{"compound": "bare (0001) surface of α-Al₂O₃", "system": "ordered monolayer of the sulfonic acid C12H26O3S (R-SO3H → RSO3* + H*, R = dodecyl, H* on a surface anion), packing density 3.41 molecules/nm², 2 per supercell", "method": "rev-vdW-DF2", "remark": "this kind of calculation missed its lab check; such tilts were far too large", "average angle between the molecular tails and the surface normal [°]": 51.5}
{"compound": "bare Cu(111)", "system": "ordered monolayer of the carboxylic acid C7H6O2 (R-COOH → RCOO* + ½ H2, R = phenyl), 4.55 molecules per nm², 2 per cell", "method": "rev-vdW-DF2", "remark": "this kind of calculation missed its lab check; such tilts were far too large", "average angle between the molecular tails and the surface normal [°]": 6}
{"compound": "adsorbate-free monoclinic HfO₂(1̄11) surface", "system": "ordered monolayer of the sulfonic acid C12H26O3S (R-SO3H → RSO3* + H*, R = dodecyl, H* on a surface anion), packing density 4.58 molecules/nm², 2 per supercell", "method": "rev-vdW-DF2", "remark": "this kind of calculation missed its lab check; such tilts were far too large", "average angle between the molecular tails and the surface normal [°]": 38}
{"compound": "clean Mo(110)", "system": "ordered monolayer of the amine C6H7N (R-NH2 → RNH2*, R = phenyl), packing density 4.09 molecules/nm², 2 per supercell", "method": "rev-vdW-DF2", "remark": "this kind of calculation missed its lab check; such tilts were far too large", "average angle between the molecular tails and the surface normal [°]": 56.5}